Simulation summary

| crystal | space group | system | functional | remark | result |
|---|---|---|---|---|---|
| trigonal Ba2CoZnO2Se2 | P3m1 | - | HLE17 | not the ground state | maximum spin magnetic moment on a single atom 2.449 Bohr magnetons |
| CsOsF6 | R-3m | +2.4% shear strain between [1-100] and [11-20] | r²SCAN+D3(BJ) | - | maximum spin magnetic moment on a single atom 1.669 Bohr magnetons; energy difference ΔE with respect to the unstrained lattice 0.376 meV/atom; shear stress τ 0.276 GPa |